First-principles data

Compound & Case & Functional & Remark & Result \\
\hline
isolated slab with 8 metal-atom layers built from bulk P21/c ZrO$_2$ in the (011) orientation & clean film held at +3% biaxial lattice strain & r2SCAN+rVV10 & this method missed its lab check & percent change in the distance between cation planes 1 and 2 with respect to the bulk (counting inward from each surface and averaging the two) -22.2 %; percent change in the distance between cation planes 2 and 3 with respect to the bulk (counting inward from each surface and averaging the two) 8.3 %; percent change in the distance between cation planes 3 and 4 with respect to the bulk (counting inward from each surface and averaging the two) -5.0 %; percent change in the distance between cation planes 4 and 5 with respect to the bulk (counting inward from each surface and averaging the two) 2.8 % \\
unsupported (101) slab of rutile TiO$_2$ (space group P42/mnm) containing 6 cation layers & (2×1) cell, 3 H$_2$O(ads)/50 Å² on each side & r2SCAN+rVV10 & not checked against measurements; sensitive to the arrangement of H & expansion (+) or contraction (−) of the 1–2 cation layer spacing relative to bulk (numbering starts at the face with the higher vacuum level) -0.9 %; expansion (+) or contraction (−) of the 2–3 cation layer spacing relative to bulk (numbering starts at the face with the higher vacuum level) 1.3 %; expansion (+) or contraction (−) of the 3–4 cation layer spacing relative to bulk (numbering starts at the face with the higher vacuum level) -1.0 %; expansion (+) or contraction (−) of the 4–5 cation layer spacing relative to bulk (numbering starts at the face with the higher vacuum level) 1.3 %; expansion (+) or contraction (−) of the 5–6 cation layer spacing relative to bulk (numbering starts at the face with the higher vacuum level) -1.1 % \\
a free-standing (101) film of 6 cation layers cut from tetragonal (P42/nmc) HfO2 & indexed on a 3.6 × 3.6 × 5.2 Å cell, bare & r2SCAN+rVV10 & this method missed its lab check & percent change in the distance between cation planes 1 and 2 with respect to the bulk (counting inward from each surface and averaging the two) -1.9 %; percent change in the distance between cation planes 2 and 3 with respect to the bulk (counting inward from each surface and averaging the two) -0.3 %; percent change in the distance between cation planes 3 and 4 with respect to the bulk (counting inward from each surface and averaging the two) -0.3 % \\
a free-standing (101) film of 5 cation layers cut from tetragonal (P42/nmc) Hf0.5Zr0.5O2 & indexed on a 3.6 × 3.6 × 5.2 Å cell, Hf and Zr in alternate planes, with 1 × (O replaced by 2 F) on each face per 45 Å² cell & r2SCAN+rVV10 & not checked against measurements & expansion (+) or contraction (−) of the 1–2 cation layer spacing relative to bulk (numbering starts at the face with the higher vacuum level) 0.0 %; expansion (+) or contraction (−) of the 2–3 cation layer spacing relative to bulk (numbering starts at the face with the higher vacuum level) 0.1 %; expansion (+) or contraction (−) of the 3–4 cation layer spacing relative to bulk (numbering starts at the face with the higher vacuum level) 0.2 %; expansion (+) or contraction (−) of the 4–5 cation layer spacing relative to bulk (numbering starts at the face with the higher vacuum level) -0.2 % \\